DFT results

- YBiO3 (space group Pnma), interstitial O: HSE06 hybrid DFT (remark: further charges may be stable) (2-/0) level relative to the valence band maximum 0.93 eV, (2-/0) level's depth below the conduction band minimum 3.01 eV
- Pt2Ge3 (space group Pnma), (410) facet, terminated by Ge over Pt: r2SCAN meta-GGA out-of-plane displacement of outer germanium atoms (positive away from the slab centre) -0.38 Å
- Ba6Sn2NF (space group Fm-3m), (100) facet, terminated by Ba over 2 Sn and, on the other side, terminated by Ba4NF over BaSn2: r²SCAN+rVV10 γ_avg 0.73 J m⁻², azimuthally averaged mean surface stress (tensile > 0) 0.6 N/m
- corundum (aluminum oxide), Ca_Al-Va_Al pair: HSE06 hybrid DFT (remark: Ca_Al–v_Al(+2) can rearrange into a lower defect; the host may rearrange around Ca_Al–v_Al(+2); Ca_Al–v_Al can rearrange into a lower defect; another spin is within 0.1 eV) M_tot (q = +2) 2 Bohr magnetons
- MgHfZrPd (space group P4mm), (101) facet, terminated by Hf over Zr: r2SCAN meta-GGA electron work function 3.6 eV
- Sc2TeS2 (space group Immm), Sc_i center, in the growth that favours it most: r²SCAN+rVV10 with HSE06 band edges (remark: further charges may be stable) defect formation energy at the valence band maximum (q = +3) -2.11 eV, defect formation energy at the valence band maximum (q = +2) -1.35 eV
- Na2Te2O5 (sodium ditellurite) (space group C2/c), Co_Te center, site 8f at 0.06 0.5 0.18: r²SCAN with HSE06 band edges (3-/2-) level relative to the valence band maximum 3.92 eV, (3-/2-) level's depth below the conduction band minimum 0.17 eV
- rock-salt MgS (space group Fm-3m), S vacancy: r²SCAN with HSE06 band edges (remark: further charges may be stable) emission FWHM at 300 K for hole capture in charge state +1 0.52 eV
- AlPO4-31 (space group R-3), (11-20) surface, ending in O over AlPO, from the bulk band edges: HSE06 hybrid DFT CBM depth below vacuum 2.0 eV
- CuC2N3 (copper(I) dicyanamide) (space group Cmcm), Va_N center, site 4c at 0 0.28 0.25, in equilibrium with the phases into which the crystal would decompose: r²SCAN+rVV10 with HSE06 band edges defect formation enthalpy with the Fermi energy at midgap 2.22 eV
- roquesite (copper indium sulfide), S_In center: r²SCAN with HSE06 band edges no. of unpaired e⁻ (charge +1) 0.00, no. of unpaired e⁻ (charge 0) 1, no. of unpaired e⁻ (charge -1) 0.00
- CeRh2P2 (space group P4/nmm): r2SCAN meta-GGA E_form -1.2 eV atom⁻¹
- Si2(CN2)N2 (space group Aea2), Cu_C center, in equilibrium with the phases into which the crystal would decompose: r²SCAN with HSE06 band edges defect formation energy at the valence band maximum (q = +1) 5.08 eV, defect formation energy at the valence band maximum (q = 0) 5.64 eV, defect formation energy at the valence band maximum (q = -1) 7.82 eV, defect formation energy at the valence band maximum (q = -2) 11.49 eV, defect formation energy at the valence band maximum (q = -3) 15.59 eV
- SrMgN (space group Cmcm): r²SCAN+rVV10 exfoliation energy normalised by in-plane area 51.6 meV Å⁻², per-atom exfoliation energy 124 meV atom⁻¹, E_exf (lower-energy stacking) 54.8 meV Å⁻², monolayer density of states at the Fermi level 0.28 per eV per atom, monolayer WF 3.02 eV
- MnOF2 (space group P2_1/c): r2SCAN meta-GGA V/N 13 Å3/atom
- InGaZnO4 (space group P2/m), Hf on In's site next to a vacancy of Ga, an ordered alloy: PBE0 (remark: Hf_In–v_Ga can rearrange into a lower defect) (2-/-) level relative to the valence band maximum 1.78 eV